Computed values

- CaPb$_2$NP (space group P4/mmm), on the lattice of Pb2CaNAs: HSE06 hybrid DFT D(E) averaged from about 0.2 eV below to about 0.2 eV above E$_F$ 0.206 states/eV per atom
- Au-Ag compound Au$_3$Ag$_4$ (space group I4/mmm): HSE06 hybrid DFT D(E) averaged from about 0.2 eV below to about 0.2 eV above E$_F$ 0.233 states/eV per atom
- RuCuZn2 (space group Fm-3m): PBEsol+SOC D(E) averaged from about 0.2 eV below to about 0.2 eV above E$_F$ 0.314 states/eV per atom, mean magnitude of the group velocity on the Fermi surface 5.942 10⁵ m/s
- Ba$_3$Ge$_2$Si$_2$ (space group Immm), at 1.5 GPa: r2SCAN meta-GGA D(E) averaged from about 0.2 eV below to about 0.2 eV above E$_F$ 0.491 states/eV per atom